Calculated properties

thermal molybdenum ALD on Mo(321) with (EtC6H5)2Mo pulsed first and HCOOH second, doses: 10 Pa for 2 s then 100 Pa for 10 s, with 5 s purges, PhEt: ethylbenzene by a mean-field microkinetic model on rev-vdW-DF2 (worse than guessing on published processes) (remark: this model missed its lab check; every site acts as a step edge in the model; the precursor already loosens a ligand as it lands; the model has no sink for the precursor's carbon, so any that stays limits growth; saturation is unsure, as dense layers rebuild the surface; rests on which adsorbates are assumed to crowd each other; the precursor may go on decomposing, so the real window may end far lower; the film may be impure; by-products leave only because the model's crowding weakens their binding) → lowest temperature of the ALD window (scanned from 50 to 400 °C) 350 °C
thermal ALD of Pt on Pt(111) from Pt(CH2CHCH2)2, then O2, doses: 10 Pa for 2 s then 100 Pa for 10 s, with 5 s purges by a mean-field microkinetic model on r²SCAN+rVV10//rev-vdW-DF2 (worse than guessing on published processes) (remark: this model missed its lab check; the precursor already loosens a ligand as it lands; the model has no sink for the precursor's carbon, so any that stays limits growth; near this end, growth that counts as self-limited may still rise with the dose) → lowest temperature of the ALD window (scanned from 50 to 400 °C) 325 °C